First-principles data

| formula | system | functional | ionization energy [eV] |
|---|---|---|---|
| SnZrF6 | two-dimensional crystal | DFT (PBEsol) | 6.99 |